Computed values

With RPBE//rev-vdW-DF2, we obtain for the reaction Rh(acac)(cod)(g) + 67/6 O3(g) → Rh(s) + 13 CO2(g) + 19/2 H2O(g) (acac: acetylacetonate, cod: 1,5-cyclooctadiene) (remark: this method missed its lab check, putting depositions too far uphill) an electronic energy change of the reaction, ΔE of -85.03 eV, a Gibbs free energy change at 200 °C for gaseous reactants and products each at 1 bar of -91.79 eV, a Gibbs free energy change at 300 °C for gaseous reactants and products each at 1 bar of -93.27 eV and a Gibbs free energy change at 400 °C for gaseous reactants and products each at 1 bar of -94.74 eV.
With r2SCAN+rVV10//rev-vdW-DF2, we obtain for the reaction 5 TiF4(g) + 24 SiH2Cl2(g) → Ti5Si3(s) + 5 SiF4(g) + 16 SiHCl3(g) + 16 H2(g) (remark: this method missed its lab check, putting depositions too far uphill) an electronic energy change of the reaction, ΔE of -5.82 eV, a Gibbs free energy change at 200 °C for gaseous reactants and products each at 1 bar of -8.36 eV, a Gibbs free energy change at 300 °C for gaseous reactants and products each at 1 bar of -8.78 eV and a Gibbs free energy change at 400 °C for gaseous reactants and products each at 1 bar of -9.26 eV.
Calculations on the reaction TiCpCl3(g) + 7/2 SiH3N(CH3)2(g) → TiSi2(s) + 7/2 CH3NCH2(g) + 3/2 SiCl2(g) + 5/2 C2H2(g) + 7 H2(g) with r2SCAN+rVV10//rev-vdW-DF2 (remark: this method missed its lab check, putting depositions too far uphill) yield an electronic energy change of the reaction, ΔE of 14.53 eV, a Gibbs free energy change at 200 °C for gaseous reactants and products each at 1 bar of 6.94 eV, a Gibbs free energy change at 300 °C for gaseous reactants and products each at 1 bar of 5.60 eV and a Gibbs free energy change at 400 °C for gaseous reactants and products each at 1 bar of 4.24 eV.
Calculations on the reaction Co(CO)3(NO)(g) + 2 SiCl4(g) + 5 H2(g) → CoSi2(s) + 3 CO(g) + 1/2 N2(g) + 8 HCl(g) + H2O(g) with rev-vdW-DF2 (remark: this method missed its lab check, putting depositions too far uphill) yield an electronic energy change of the reaction, ΔE of 5.01 eV, a Gibbs free energy change at 200 °C for gaseous reactants and products each at 1 bar of 1.72 eV, a Gibbs free energy change at 300 °C for gaseous reactants and products each at 1 bar of 1.04 eV and a Gibbs free energy change at 400 °C for gaseous reactants and products each at 1 bar of 0.36 eV.
With RPBE//rev-vdW-DF2, we obtain for the reaction RuCp2(g) + chd(g) → Ru(s) + C6H6(g) + 2 CpH(g) (chd: 1,3-cyclohexadiene) (remark: this method missed its lab check, putting depositions too far uphill) an electronic energy change of the reaction, ΔE of -0.23 eV.
With r2SCAN+rVV10//rev-vdW-DF2, we obtain for the reaction 1/2 [Cu(Me-amd)]2(g) → Cu(s) + 1/2 HMe-amd(g) + 1/2 CH3NC(CH3)NCH2(g) (HMe-amd: N,N'-dimethylacetamidine, Me-amd: N,N'-dimethylacetamidinate) (remark: this method missed its lab check, putting depositions too far uphill) an electronic energy change of the reaction, ΔE of 0.01 eV, a Gibbs free energy change at 200 °C for gaseous reactants and products each at 1 bar of -0.50 eV, a Gibbs free energy change at 300 °C for gaseous reactants and products each at 1 bar of -0.60 eV and a Gibbs free energy change at 400 °C for gaseous reactants and products each at 1 bar of -0.70 eV.
Calculations on the reaction 5 MoOCl4(g) + 26 SiH3Cl(g) → Mo5Si3(s) + 5 SiCl4(g) + 13 SiCl2(g) + 5 SiO(g) + 39 H2(g) with rev-vdW-DF2 (remark: this method missed its lab check, putting depositions too far uphill) yield an electronic energy change of the reaction, ΔE of 8.16 eV, a Gibbs free energy change at 200 °C for gaseous reactants and products each at 1 bar of -11.38 eV, a Gibbs free energy change at 300 °C for gaseous reactants and products each at 1 bar of -15.01 eV and a Gibbs free energy change at 400 °C for gaseous reactants and products each at 1 bar of -18.67 eV.
Calculations on the reaction Ni(iPr-dad)2(g) + Al(CH3CH(CH2)CH3)3(g) → NiAl(s) + 2 iPr-dad(g) + 3 CH3C(CH2)CH3(g) + 3/2 H2(g) (iPr-dad: 1,4-diisopropyl-1,4-diazabutadiene) with rev-vdW-DF2 (remark: this method missed its lab check, putting depositions too far uphill) yield an electronic energy change of the reaction, ΔE of 1.59 eV, a Gibbs free energy change at 200 °C for gaseous reactants and products each at 1 bar of -2.43 eV, a Gibbs free energy change at 300 °C for gaseous reactants and products each at 1 bar of -3.16 eV and a Gibbs free energy change at 400 °C for gaseous reactants and products each at 1 bar of -3.89 eV.
With r2SCAN+rVV10//rev-vdW-DF2, we obtain for the reaction Hf(CH3O)(MeCp)2(CH3)(g) + SiH4(g) → HfSi(s) + 2 cyclo[C(CH2)CHCHCHCH](g) + HCHO(g) + 3 H2(g) + CH4(g) (remark: this method missed its lab check, putting depositions too far uphill) an electronic energy change of the reaction, ΔE of 5.55 eV, a Gibbs free energy change at 200 °C for gaseous reactants and products each at 1 bar of 1.86 eV, a Gibbs free energy change at 300 °C for gaseous reactants and products each at 1 bar of 1.19 eV and a Gibbs free energy change at 400 °C for gaseous reactants and products each at 1 bar of 0.53 eV.
With optB88-vdW//rev-vdW-DF2, we obtain for the reaction Ni(tmeda)Cl2(g) + H2O2(g) → Ni(s) + tmeda(g) + O2(g) + 2 HCl(g) (tmeda: tetramethylethylenediamine) (remark: this method missed its lab check, putting depositions too far uphill) an electronic energy change of the reaction, ΔE of 2.21 eV, a Gibbs free energy change at 200 °C for gaseous reactants and products each at 1 bar of 0.42 eV, a Gibbs free energy change at 300 °C for gaseous reactants and products each at 1 bar of 0.11 eV and a Gibbs free energy change at 400 °C for gaseous reactants and products each at 1 bar of -0.19 eV.
With RPBE//rev-vdW-DF2, we obtain for the reaction Ir(cod)Cp(g) + 69/4 O2(g) → Ir(s) + 13 CO2(g) + 17/2 H2O(g) (cod: 1,5-cyclooctadiene) (remark: this method missed its lab check, putting depositions too far uphill) an electronic energy change of the reaction, ΔE of -71.38 eV, a Gibbs free energy change at 200 °C for gaseous reactants and products each at 1 bar of -73.09 eV, a Gibbs free energy change at 300 °C for gaseous reactants and products each at 1 bar of -73.53 eV and a Gibbs free energy change at 400 °C for gaseous reactants and products each at 1 bar of -73.98 eV.
With optB88-vdW//rev-vdW-DF2, we obtain for the reaction Mo2N(s) + MoCl4(g) → 2 MoCl2(s) + MoN(s) (remark: this method missed its lab check, putting depositions too far uphill) an electronic energy change of the reaction, ΔE of -2.72 eV, a Gibbs free energy change at 200 °C for gaseous reactants and products each at 1 bar of -1.44 eV, a Gibbs free energy change at 300 °C for gaseous reactants and products each at 1 bar of -1.19 eV and a Gibbs free energy change at 400 °C for gaseous reactants and products each at 1 bar of -0.94 eV.
Calculations on the reaction Cu(acac)2(g) + 5/2 [AlH(CH3)2]2(g) → CuAl(s) + 2 Al(acac)(CH3)2(g) + 2 Al(CH3)3(g) + 5/2 H2(g) (acac: acetylacetonate) with rev-vdW-DF2 (remark: this method missed its lab check, putting depositions too far uphill) yield an electronic energy change of the reaction, ΔE of -4.03 eV, a Gibbs free energy change at 200 °C for gaseous reactants and products each at 1 bar of -6.03 eV, a Gibbs free energy change at 300 °C for gaseous reactants and products each at 1 bar of -6.41 eV and a Gibbs free energy change at 400 °C for gaseous reactants and products each at 1 bar of -6.80 eV.
Calculations on the overall reaction MoI4(g) + 4 SiH4(g) = MoSi2(s) + 2 SiI2(g) + 8 H2(g) with r2SCAN+rVV10//rev-vdW-DF2 (remark: this method missed its lab check, putting depositions too far uphill) yield an electronic energy change of the reaction, ΔE of -0.12 eV, a Gibbs free energy change at 200 °C for gaseous reactants and products each at 1 bar of -3.09 eV, a Gibbs free energy change at 300 °C for gaseous reactants and products each at 1 bar of -3.64 eV and a Gibbs free energy change at 400 °C for gaseous reactants and products each at 1 bar of -4.21 eV.
With r2SCAN+rVV10//rev-vdW-DF2, we obtain for the reaction 5 Ni2Al3(s) + Ni(iPr-amd)2(g) → 11 NiAl(s) + 4 AlN(s) + 15/2 C(s) + 17/2 CH4(g) (iPr-amd: N,N'-diisopropylacetamidinate) (remark: this method missed its lab check, putting depositions too far uphill) an electronic energy change of the reaction, ΔE of -16.55 eV, a Gibbs free energy change at 200 °C for gaseous reactants and products each at 1 bar of -21.85 eV, a Gibbs free energy change at 300 °C for gaseous reactants and products each at 1 bar of -22.79 eV and a Gibbs free energy change at 400 °C for gaseous reactants and products each at 1 bar of -23.70 eV.